Formula, System, Theory, Remark, Result
"aqueous Si(OSiH3)2(OH)-OH + HF2⁻ reaction (Si–O cleavage, SiO2 cluster model)", "microsolvated by 3 extra waters, 1 mol/L etchant, associative route", PBE0-D3(BJ)/SMD//B3LYP-D4, this method missed its lab check; the change with temperature is unreliable, log10 of the per-bond transition state theory rate in s⁻¹ at 80 °C in 1 M etchant 2.8
4H-SiC, "defect pair of As replacing Si and a C vacancy defect (AsSi–VC), 4H, q = +1, C site (4 × Si at 1.88–1.90 Å) + Si site (4 × C at 1.89–1.90 Å)", DFT-r2SCAN, the vacancy's electrons may be shared out unevenly, average net Bader charge of 3 silicon atoms at a distance of 2.4 Å from the defect centre 2.16 e; average net Bader charge of 3 carbon atoms at a distance of 2.5 Å from the defect centre -2.30 e; average net Bader charge of 6 carbon atoms at a distance of 3.2 Å from the defect centre -2.68 e; average net Bader charge of 3 silicon atoms at a distance of 3.2 Å from the defect centre 2.73 e
2×1 reconstruction of the clean Ge(001) surface, "reaction AsH3(g) → AsH2* + H* (dissociative adsorption; AsH2 goes to the Ga atom and H to the Ge atom) at the two atoms of one dimer (bare Ge and bare Ga), 2.56 nm² simulation cell", rev-vdW-DF2//r2SCAN+rVV10, r2SCAN+rVV10 missed its lab check on barriers; a higher saddle may lie on the way, transition-state energy relative to the separated reactants 0.13 eV; ΔE‡_rev 1.14 eV
Cl-atom loss on electron ionization of gaseous SnCl2(CO) (products: SnCl(CO)⁺ + Cl + 2 e⁻), -, B2GP-PLYP-D3(BJ)//ωB97X-D3(BJ), not checked against measurements, thermochemical threshold at 0 K 10.72 eV
anatase-type TiO2 with Ti-site co-doping by 1 Ga and 1 V per 8 formula units, "lowest-energy configuration found, relaxed to zero stress, space group P-42m, parent anatase axes with a ≤ b", DFT (LDA), the same calculation in PBEsol on the r2SCAN+rVV10 structure missed its lab check, "clamped-ion permittivity ε∞,a 6.89; high-frequency relative permittivity ε∞ in the b direction 6.89; ε∞ (E ∥ c) 6.49"
gas-phase ion-pair formation e⁻ + GeF4(py) → GeF3(py)⁺ + F⁻ + e⁻, py: pyridine, r2SCAN-D4//ωB97X-D3(BJ), not checked against measurements, thermochemical threshold at 0 K 8.19 eV
SiH3CH2CHCH2 on the mixed cobalt/silicon-terminated CoSi (100) surface, -, optB88-vdW//rev-vdW-DF2, "the same calculation in rev-vdW-DF2 missed its lab check; some starts fell apart, so it may be short-lived", "chemisorption or physisorption energy (negative if bound) -2.09 eV; formation energy taking CH4(g), SiH4(g) and H2(g) as reference states 0.92 eV"
OCHNCO adsorbed on the Cu(111) surface, -, detailed balance with unit sticking on r2SCAN+rVV10//rev-vdW-DF2, the same calculation in rev-vdW-DF2 missed its lab check on binding energies, log10 k_des(200 °C) in s⁻¹ 4.7; log10 k_des(300 °C) in s⁻¹ 7.0; log10 k_des(400 °C) in s⁻¹ 8.6
bixbyite In2O3, "defect pair of F replacing O and Zn replacing In (FO–ZnIn), charge 0, on the In site with 6 O at 2.13 to 2.23 Å, atom: F with 3 In at 2.18 to 2.34 Å, 1 Zn at 2.61 Å and 3 O at 2.73 to 2.80 Å, part of the defect", r2SCAN ΔSCF, "such values missed their lab check, which had only other elements", F 1s binding energy minus that of fluorine substituting for oxygen in charge state +1 -0.69 eV; initial-state F 1s binding-energy shift with respect to the F_O defect with charge +1 -0.74 eV; final-state screening term in ΔEB(F 1s) relative to F_O(q = +1) 0.05 eV
O at an interstitial site in amorphous In-Ga oxide (In:Ga = 1:2 at. ratio), "at a site where it rests at charge 0 as a peroxide ion, with O bonded to Ga at 1.82 Å, and O bonded to Ga at 1.81 Å, Ga at 2.22 Å", DFT-r2SCAN, "a learned potential made the glass; not checked against measurements, and a related check on crystals missed; one site in one model; includes a lasting rearrangement of the glass", (0/−2) defect level above the top of the valence band 0.48 eV
TiI3* dissociation to TiI2* and I* on C54-phase TiSi2(131) with mixed Si/Ti termination (indexed with a < b < c), -, rev-vdW-DF2, -, "titanium-iodine distance in the activated complex (bond being broken) 3.61 angstrom; rigid-slab imaginary frequency at the first-order saddle point, given as a positive number 42 1/cm; net QTAIM charge on the adsorbate in the transition state -0.29 e; zero-point vibrational energy correction to the forward reaction barrier -0.01 eV"
"dehydrated amorphous SiO2 with strained, exposed Si sites and 1.4 free OH/nm²", "C atom (in C8H24N4Ta; bonded to 3 H and N; one of 8 alike) of reacted Ta(NMe2)5 (split into C8H24N4Ta (on O) and C2H6N (on Si)), at a coverage of 0.69/nm²", r2SCAN+rVV10, "one small patch, and a learned potential made the glass; the surface is metastable, as it has a lower form; other products may be lower", C-H bond length (min) 1.09 angstrom; longest C–H bond length 1.10 angstrom; bond distance R(C–N) 1.46 angstrom; perpendicular height above the outermost heavy atom of the adsorbate-free substrate 1.4 angstrom